First-principles data

atomic O adsorbed on GaAs(100)-(2×2), ending in As dimers with one H each (adsorbate surface density 0.78 × 10¹⁸ m⁻²) was studied in r2SCAN+rVV10 (remark: at best metastable, as a reacted form is lower in r2SCAN+rVV10; a bond of the surface opens), where its minimum O-Ga distance between adsorbate O and surface Ga equals 2.03 angstrom and its minimum O-As distance between adsorbate O and surface As equals 1.87 angstrom.

Within r2SCAN+rVV10, AlMe2(OiPr) adsorbed on amorphous InGaZnO4 with 6.9 OH per nm² (coverage 0.86 per nm², intact) (remark: one small patch, and a learned potential made the glass; the surface is metastable, as it has a lower form; a bond of the surface opens) is found to have a minimum O-Ga distance between adsorbate O and surface Ga of 1.89 angstrom, a minimum Al-O distance between adsorbate Al and surface O of 1.78 angstrom, a largest Al-O bond length change upon adsorption of 0.156 angstrom, a largest Al-C bond length change upon adsorption of 0.040 angstrom and a largest C-O bond length change upon adsorption of 0.038 angstrom.

Within r2SCAN+rVV10, EtOH adsorbed on bare GaN(10-10) (coverage 1.01 per nm², intact) (remark: at best metastable, as a reacted form is lower in r2SCAN+rVV10) is found to have a minimum O-Ga distance between adsorbate O and surface Ga of 1.98 angstrom, a shortest donor-H-to-acceptor distance in O-H···N hydrogen bonds from the adsorbate of 1.45 angstrom, a largest O-H bond length change upon adsorption of 0.154 angstrom and a largest C-O bond length change upon adsorption of 0.017 angstrom.

Within r2SCAN+rVV10, In(acac)3 adsorbed on hydroxylated β-Ga2O3(010), with 5.8 terminal OH and 5.8 bridging OH per nm² (coverage 0.49 × 10¹⁴ cm⁻², molecular state) (remark: partly dissociated, with a bond stretched by over 18%) is found to have a minimum O-Ga distance between adsorbate O and surface Ga of 2.16 angstrom, a minimum In-O distance between adsorbate In and surface O of 2.11 angstrom, a shortest H-bond distance r(H···O), surface-donated of 1.82 angstrom, a largest In-O bond length change upon adsorption of 1.313 angstrom, a largest C-O bond length change upon adsorption of 0.034 angstrom and a largest change in C-C bond length on adsorption of -0.028 angstrom.